DFT results

crystal; symmetry; case; functional; result
monoclinic PdMnO4; P2/m, no. 10; -; r2SCAN+U; E_f -1.2 eV/atom
trigonal Mg3AsP; P3m1, no. 156; temperature: 900, bands: hse06, carriers: electrons, doping: 19; r2SCAN's bands fitted to HSE06's (with spin-orbit coupling); band-gap energy of the bands employed, from HSE06 with spin-orbit coupling (SOC) 1.67 eV